| formula | symmetry | case | theory | remark | result |
|---|---|---|---|---|---|
| WMoN2 | #156 | P3m1 order with 12% unlike pairs | r²SCAN | - | DOS within ~0.4 eV of EF 0.369 states/eV per atom; relative energy taking the P3m1 atomic ordering with 6% unlike-species pairs as zero 21.23 meV/atom |
| Ta | I4/mmm | - | LDA | - | DOS within ~0.4 eV of EF 1.106 states/eV per atom |
| Hg4TeO7 | #216 | - | AM05 | - | DOS within ~0.4 eV of EF 0.294 states/eV per atom |
| Fe7Co3Pd3Ni | P4mm | +2.4% biaxial strain in the (001) plane | GGA-PBE | doubtful: the average over energy may be far from the value at the Fermi level itself, and can even change the other way | DOS within ~0.4 eV of EF 0.955 states/eV per atom; spin polarization near the Fermi level -69.00 % |